{"formula": "Al₂CuNi₃", "sg": "P3m1, No. 156", "case": "(11-20) biaxial strain, ε = +1.2%", "xc": "LDA", "average DOS within approximately ±0.2 eV of the Fermi level [states/eV per atom]": 0.692, "strain-induced change in total energy [meV atom⁻¹]": 3.289, "mean in-plane stress σ∥ (positive = tensile) [GPa]": 3.726}
{"formula": "HfNi2Si2", "sg": "I4/mmm", "case": "+1% uniaxial strain along [110]", "xc": "TPSS", "average DOS within approximately ±0.2 eV of the Fermi level [states/eV per atom]": 0.504}
{"formula": "La3CoGa5", "sg": "P-62m", "xc": "PBEsol", "average DOS within approximately ±0.2 eV of the Fermi level [states/eV per atom]": 0.685}
{"formula": "AlNi₅Se₂", "sg": "I4/mmm, No. 139", "case": "(001)-plane biaxial strain: +2.25%, cell clamped out of plane", "xc": "vdW-DF-cx", "average DOS within approximately ±0.2 eV of the Fermi level [states/eV per atom]": 0.609}